DFT results

CdSSe2Te3Zn5 (space group Cm); HSE06; ΔHf: -0.71 eV atom⁻¹
L12 Ir3Nb, +1% uniaxial strain along [110]; PBEsol+DMFT; calculated E_gap: 0.00 eV
BHg2LiSe4 (space group I-4), -1.5% biaxial strain in the (001) plane; PET-MAD-S 1.6 (machine-learned potential); mean atomic volume: 22.8 Å³/atom
Hg5SeTe4 (space group I-4); r²SCAN (remark: doubtful); κL along the c axis at 300 K: 0.721 W/mK [expt.: HgTe0.8Se0.2 (alloy, zincblende, F-43m): thermal conductivity = 0.66 W/(m K) (polycrystal, 293 K, lattice part)]